Computed values

At the r²SCAN+rVV10 level, H2 adsorbed on amorphous InGaZnO4 with 6.9 OH per nm², carrying the product of O-H* + MoOCl4 → O-MoOCl3* + HCl (1.16 nm² cell) (remark: one patch of a glass that a learned potential made; the precursor's own reaction is doubtful; the reference surface relaxed to a lower form; the slab has a lower form) shows a μ_cell(after adsorption) − μ_cell(before adsorption), positive for the positive end outward of -0.05 e Å and a ΔZPE for adsorption of 0.07 eV.